the gas-phase dissociation InMe3(SMe2) → InMe2(SMe2) + CH3 was studied in r2SCAN-D4//ωB97X-D3(BJ) (remark: not checked against measurements), where its bond cleavage energy at 0 K equals 2.51 eV.
The initial uptake of (cyclopentadienyl)trimethoxohafnium with no inhibitor on clean (111) surface of copper in comparison with amorphous HfO2 bearing 6.7 OH per square nanometer (precursor at 10 Pa) was studied in transition-state theory on r2SCAN+rVV10 (no better than guessing on published processes) (remark: this method missed its lab check on sticking probabilities; first steps on ideal surfaces, not a film's selectivity; one patch of a glass that a learned potential made; the limits are for a further step that takes 1 s or no time; this approach missed its lab check on selectivity; uptake on HfO2 may be too high), where its lower limit of log_10[R_uptake(Cu(111))/R_uptake(HfO2)] at 150 °C equals -1.7, its lower limit of log_10[R_uptake(Cu(111))/R_uptake(HfO2)] at 250 °C equals -5.2, its lower limit of log_10[R_uptake(Cu(111))/R_uptake(HfO2)] at 350 °C equals -6.6, its upper bound of log_10(r_Cu(111)/r_HfO2), r = uptake rate, at 150 °C equals -0.2, its upper bound of log_10(r_Cu(111)/r_HfO2), r = uptake rate, at 250 °C equals -1.4 and its upper bound of log_10(r_Cu(111)/r_HfO2), r = uptake rate, at 350 °C equals -2.4.
O-site vacancy in 1:5 In:Zn amorphous oxide (cation atomic ratio) (150-atom sample no. 2, Fermi level at the conduction band minimum, against ½O2) was studied in HSE06 (relaxed in HSE06) (remark: a learned potential made the glass; not checked against measurements; a lower path may be missing), where its E_f + Em (lowest formation energy, long-range migration barrier), q = +2 equals 3.22 eV.
tetragonal ZrO2 (P42/nmc) with cation sites 3.12% occupied by Sn and O sites 1.56% vacant, uncompensated (stress-free, one quasi-random Zr31SnO63 cell) was studied in LDA (remark: not checked against measurements), where its computed energy gap (counting any defect levels) equals 2.65 eV.